Calculations on monoclinic Be2TeS (space group P2/m, #10) with mBJ yield an electron effective mass m* of 0.50 m_e.
Calculations on orthorhombic ZnMg2S2Se (space group Cmc2_1, #36) with LDA yield an electron effective mass m* of 0.19 m_e.
Calculations on monoclinic KC2O2 (space group C2/m, #12) with PBEsol yield an electron effective mass m* of 3.94 m_e.
Calculations on Ag3In2GaO6 (space group C2/m) with OFR2 yield an electron effective mass m* of 0.30 m_e.